First-principles data

(110) tetragonal Ta₄MoCr surface (space group No. 123), t_film = 8.9 Å by r2SCAN+rVV10 -> surface energy γ 3.02 J/m^2
ScZrN2 (space group R-3m), (11-20) surface, 8.0 Å film by PET-OMAD-S (machine-learned potential) -> surface energy γ 2.96 J/m^2
KNaNbOF5 (space group P4/nmm), (100) surface, 6.0 Å film by PBEsol -> surface energy γ 0.22 J/m^2
(100) monoclinic Cu₅Ge surface (space group No. 12), t_film = 15.3 Å by r2SCAN -> surface energy γ 1.51 J/m^2
(010) monoclinic Sr₂Ni₂Sn₂N surface (space group No. 12), t_film = 4.2 Å by HSE06 (remark: doubtful: it includes the strain energy of another functional's geometry) -> surface energy γ 0.93 J/m^2
(110) tetragonal CrMn₂Ni surface (space group No. 123), t_film = 6.1 Å by PET-OMat-S (machine-learned potential) -> surface energy γ 2.02 J/m^2
(010) orthorhombic Pd₄Ni₂Ge₂Si surface (space group No. 38), t_film = 16.3 Å by r2SCAN -> surface energy γ 1.66 J/m^2
(0001) rhombohedral Pd₂Se₃ surface (space group No. 167), t_film = 8.2 Å by OFR2 (remark: doubtful: it includes the strain energy of another functional's geometry) -> surface energy γ 0.35 J/m^2